{"formula": "gas-phase reaction Ta((CH3)3CN)(N(CH3)2)3 + BCl3 ⟶ Ta(BCl2NC(CH3)3)(N(CH3)2)3Cl, an addition", "xc": "PBE0-D3(BJ)//ωB97X-D3(BJ)", "remark": "not checked against measurements; a lower saddle may exist", "transition-state enthalpy at 298 K (relative to the separated reactants, singlet path, step 2 of 2) [kJ/mol]": -115.2}
{"formula": "gas-phase ligand exchange Sc(Me-amd)Cp2 + SiH2Cl2 → ScCp2Cl + SiH2ClN(C(CH3)(NCH3))(CH3)", "case": "Me-amd: N,N'-dimethylacetamidinate", "xc": "PBE0-D3(BJ)//ωB97X-D3(BJ)", "remark": "not checked against measurements", "transition-state enthalpy at 298 K (relative to the separated reactants, singlet path, step 1 of 2) [kJ/mol]": -12.9}